hydrogen-terminated silicon (111) with one Si-H bond per top-layer atom, etch step (*Si)SiHCl2 + H2O(g) → *SiH + SiHCl2(OH)(g) (H2O breaking the last Si-Si back bond), 1.15 nm² cell; rev-vdW-DF2//r2SCAN+rVV10 (remark: r2SCAN+rVV10 missed its lab check on barriers); activation energy from the adsorbed state: 1.44 eV; saddle-point energy relative to the separated-reactant asymptote: 1.25 eV; reverse barrier height measured from the adsorbed product state: 2.04 eV; ΔE_overall (maximum of later-state minus earlier-state energy, incl. desorption): 1.44 eV
InGaZnO4 (amorphous), Ga atom (neighbours O at 1.85, 1.85 and 1.86 Å; H at 1.63 Å; nearest metal Zn at 3.17 Å; 1.63 Å from the defect) at an O vacancy holding one H (charge +1; as H on metal; the missing O was bonded to 2 Ga and 1 Zn; nearest metals Ga at 1.8 Å, Zn at 2.0 Å, Ga at 2.8 Å, Zn at 3.2 Å and In at 3.3 Å); r2SCAN (remark: such values missed their lab check; a learned potential made the glass); ⁷¹Ga QCC (C_Q): -5.6 MHz; electric field gradient asymmetry parameter: 0.67
H-transfer step from adsorbed CH3C(CH)OH to the Ru(0001) surface, CH3C(CH)OH* → CH3C(C)OH* + H*; harmonic transition-state theory on r2SCAN+rVV10//rev-vdW-DF2 (remark: the same calculation in rev-vdW-DF2 missed its lab check on barriers); log10 of the forward rate constant in s⁻¹ at 200 °C: 11.7; log10 of the forward rate constant in s⁻¹ at 300 °C: 12.1; log10 of the forward rate constant in s⁻¹ at 400 °C: 12.4; log10(k_rev/s⁻¹) at 300 °C, per site at unit coverages: 6.7
surface-fluorinated β-Ga2O3(010), 11.6 F nm⁻², reaction Ga* + F* + HI(g) → GaI* + HF(g) at a top Ga atom (originally bonded to 3 F and 2 O), 1.37 nm² cell; RPBE//r2SCAN+rVV10 (remark: not checked against measurements; the surface is metastable, as it has a lower form); ligand uptake energy (negative = exothermic): -0.49 eV